* Ti-Ag-Au compound TiAgAu (I4mm): MACE-MPA-0 (machine-learned potential) average volume per atom 17.2 Å³ per atom
* Zr-Pt-Sn compound ZrPtSn (F-43m): r2SCAN (remark: without LO-TO splitting) highest-frequency Γ mode without LO–TO splitting 191 cm⁻¹
* Cu2HgSnSe2Te2 (Fmm2), +1% uniaxial strain along [010]: v2-sregTM density of states N(E) averaged over approximately EF ± 0.2 eV 0.094 states/eV per atom
* V-Fe-Ir-Pt compound VFeIrPt (Pmmm): r2SCAN (remark: doubtful) enthalpy of formation -0.48 eV per atom
* LiAgIn2Se3Te (P1): PBEsol lowest optical phonon frequency at Γ (imaginary shown as negative) 36.28 cm⁻¹
* Cs₄BaSr₃As₂Sb₂ (Fmm2): r2SCAN (remark: doubtful) hole effective mass (harmonic mean over directions) 1.306 m_e
* gallium tantalum selenide (GaTaSe₄) (P2/c): r2SCAN hole effective mass (harmonic mean over directions) 0.439 m_e, Hill-averaged shear modulus GH 21.48 GPa, aggregate Young's modulus Y (VRH) 53.93 GPa, Poisson's ratio νH in the Hill approximation 0.255, longitudinal sound velocity vl (polycrystalline) 3.256 km/s
* Na₂HgSiS₂Se₂ (Fmm2): HSE06 calculated energy band gap 1.69 eV
* Al4PAsSb2 (P-4m2): PBEsol effective mass of electrons 0.17 m_e
* Hf₂BSe (R3m): r2SCAN density of states N(E) averaged over approximately EF ± 0.2 eV 0.383 states/eV per atom, average vF 4.579 10⁵ m/s, unscreened plasma energy averaged over polarisation directions 3.686 eV, ωp (basal plane) 4.270 eV, intraband plasma frequency ωp (E ∥ c) 2.074 eV, ρ × λ (directional average) 17.52 10⁻¹⁶ Ω m²
* Zr-Cu-In compound ZrCuIn (P6₃/mmc): r2SCAN calculated density 8.150 g cm⁻³, mean nearest-neighbour distance 2.769 angstrom, a 4.623 angstrom, c lattice constant 5.936 angstrom, average distance from the Cu site to its 11 nearest neighbors 2.933 angstrom
* GaSn (P-6m2): PBEsol+D3(BJ) density of states N(E) averaged over approximately EF ± 0.2 eV 0.471 states/eV per atom
* Ta-W-Co compound Ta₃W₂Co (P4/mmm): HSE06 elastic stiffness c33 429.4 GPa, elastic stiffness c44 58.57 GPa, Poisson's ratio νH in the Hill approximation 0.356, longitudinal sound velocity vl (polycrystalline) 4.599 km/s, polycrystalline transverse sound velocity 2.176 km/s, Debye characteristic temperature from elastic data 289.7 K
* yttrium tin nitride (YSnN₂) (R-3m): MS-PBEl average volume per atom 14.7 Å³ per atom
* Mg₂ZnSTe₂ (Imm2): PET-OMat-S (machine-learned potential) lowest optical phonon frequency at Γ (imaginary shown as negative) 45.22 cm⁻¹
* Pd₂Se₂IBr₃ (Pm): LDA+SOC (remark: doubtful: it includes the strain energy of another functional's geometry) enthalpy of formation -0.49 eV per atom
* AlPGeS (P3m1): HSE06+D3(BJ) average volume per atom 20.9 Å³ per atom
* yttrium zirconium nitride (Y₂ZrN₃) (P-3m1): MS-B86bl calculated energy band gap 0.00 eV
* potassium tellurate (I4/mmm): r2SCAN effective mass of electrons 0.65 m_e
* Ga₇Sb₅As₂ (R3m): PBE0+SOC calculated energy band gap 0.53 eV
* La-Rh-Au compound LaRhAu₂ (I4/mmm): LDA enthalpy of formation -0.58 eV per atom
* Y-Ni-Ga compound Y₂NiGa (P4/mmm): HISS (remark: doubtful) average vF 5.835 10⁵ m/s
* Y-Hf-Rh compound YHf₂Rh₃ (P4/mmm): BEEF-vdW enthalpy of formation -0.88 eV per atom
* SrMgPdGe2 (I-4m2): PBEsol incompressibility 73 GPa